## fluorite calcium fluoride, (110) biaxial strain, ε = +1%
N12 results
calculated E_gap: 7.9 eV
measured: unstrained CaF2 (Fm-3m): band gap = 11.8 eV

## La4Hf3ZrGe4 [C2/m]
PBEsol results
formation energy from the elements: -0.6 eV/atom

## NdGeBi [No. 63]
SevenNet-l3i5 (machine-learned potential) results
Voigt–Reuss–Hill shear modulus: 23.30 GPa
VRH Young's modulus: 61.21 GPa
isotropic Poisson ratio (VRH): 0.313
aggregate compressional wave velocity VP: 3.189 km s⁻¹
polycrystalline transverse sound velocity: 1.663 km s⁻¹
Debye temperature (elastic): 182.5 K

## BaCdSe2O6 [No. 148]
SevenNet-0+D3(BJ) (machine-learned potential) results
elastic constant C44: 19.95 GPa
isotropic Poisson ratio (VRH): 0.348
aggregate compressional wave velocity VP: 4.073 km s⁻¹
polycrystalline transverse sound velocity: 1.968 km s⁻¹
Debye temperature (elastic): 257.6 K

## Mg2Ti4CN [No. 164]
PBEsol results
volume per atom: 15 Å3/atom

## V2WTi2 [R-3m]
SevenNet-l3i5 (machine-learned potential) results
bulk modulus B: 173 GPa

## SeO2 (selenium(IV) oxide) [No. 15]
r2SCAN+D3(BJ) results
remark: doubtful: it relaxed to a cell whose proportions differ from the given one's by over 8%
frequency of the lowest Γ-point optical mode (negative values denote imaginary frequencies): 113.1 cm^-1

## InAlN2 [P3m1]
PBEsol results
elastic constant C13: 96.88 GPa
elastic constant C33: 332.4 GPa
elastic constant C44: 62.22 GPa
isotropic Poisson ratio (VRH): 0.298
empirical Vickers hardness estimate: 11.42 GPa
aggregate compressional wave velocity VP: 6.931 km s⁻¹

## Ti2TaW5 [No. 12], (001) biaxial strain, ε = +1.5%
PBEsol results
volume per atom: 16 Å3/atom

## MgWN2 [P63mc]
r2SCAN results
calculated lowest direct band-gap energy E_dir: 1.525 eV

## Cu2CdSiTe4 [No. 121], cell parameters taken from Cu2ZnSiTe4
HSE06 results
calculated lowest direct band-gap energy E_dir: 1.485 eV

## Ti4S5Se3 [No. 6]
BEEF-vdW results
average DOS within approximately ±0.4 eV of the Fermi level: 0.296 states/eV per atom

## In2TeSe [No. 99]
MACE-MPA-0 (machine-learned potential) results
bulk modulus B: 29 GPa

## In2AlGaN2Sb2 [No. 6]
HSE06 results
remark: without LO-TO splitting
maximum zone-center phonon frequency (no LO-TO splitting): 833 cm^-1

## SrZrN2 [No. 166]
MS2 results
calculated lowest direct band-gap energy E_dir: 0.963 eV

## Ti6PdCu [No. 200]
optPBE-vdW results
average DOS within approximately ±0.2 eV of the Fermi level: 1.391 states/eV per atom